Computed values

Mg3InN3 (P4/mmm)
functional: DFT (PBEsol)
formation energy from the elements: -0.4 eV/atom

Ga2SbTe4 (I4/m)
functional: PET-OMAD-S (machine-learned potential)
lowest optical-branch frequency at the BZ center (negative for an imaginary mode): -78.14 1/cm

AgHg2AlTe4 (I-42m)
functional: DFT-LDA
remark: doubtful: it includes the strain energy of another functional's geometry
formation energy from the elements: -0.2 eV/atom

tetragonal Sn₂HfO₄ (P4₂/mbc)
functional: r2SCAN meta-GGA
remark: without LO-TO splitting
highest phonon wavenumber at q = 0 (without LO–TO splitting): 661 1/cm